GeC (P63/mmc), at 0.5 GPa by PBE0 -> calculated band gap 1.65 eV
ScInO3 (Pm-3m) by DFT-PBEsol -> volume 12.9 Å³ per atom
gamma-H2CdO2 by DFT-PBEsol (remark: doubtful) -> shortest distance from O to its first shell of neighbours 0.987 Å
Co3PdTe4 (P2/m), -1.2% biaxial strain in the (100) plane by MACE-MPA-0 (machine-learned potential) -> energy relative to the unstrained cell 3.388 meV/atom, mean in-plane stress, positive in tension -2.403 GPa
InGaAl2Se6 (Cm), -1.2% biaxial strain in the (001) plane by PET-MAD-S 1.6+D3(BJ) (machine-learned potential) -> volume 26.7 Å³ per atom
Pt6CoNiSi8 (Cm), +2% biaxial strain in the (001) plane by DFT-PBEsol -> lattice constant a 11.98 Å, lattice constant b 7.213 Å, lattice constant c 5.336 Å, density 10.90 g/cm³, mean distance to the nearest neighbour 2.367 Å, shortest distance from Si to its first shell of neighbours 2.321 Å
PdNiGe2 (P21/m), -3% biaxial strain in the (001) plane by SevenNet-l3i5 (machine-learned potential) -> energy relative to the unstrained cell 5.819 meV/atom, mean in-plane stress, positive in tension -2.159 GPa
MgZn4S5 (R3m) by CHGNet 0.3.0 (machine-learned potential) -> volume 20.8 Å³ per atom
MnSnSe3 (R3), +2% uniaxial strain along [0001] by DFT-r2SCAN -> net magnetic moment 0.78 μB per atom
HfSiC2 (P63mc) by DFT-PBE -> density 7.151 g/cm³, mean distance to the nearest neighbour 1.959 Å, lattice constant a 3.379 Å, lattice constant c 10.83 Å, mean distance from the Hf site to its 4 nearest neighbours 2.136 Å
TiNbN2 (P2/m) by PET-OMat-S (machine-learned potential) -> lowest optical phonon at the zone centre (negative if imaginary) -85.88 cm⁻¹
CoPdGe2 (P21), on the lattice of RuPdGe2 by DFT-PBEsol -> mean distance to the nearest neighbour 2.387 Å, mean distance from the Co site to its 13 nearest neighbours 2.777 Å